lead magnesium selenide (PbMg$_{2}$Se$_{3}$) in P2$_{1}$/m by PET-OMat-S (machine-learned potential) → E$_{form}$ -0.97 eV per atom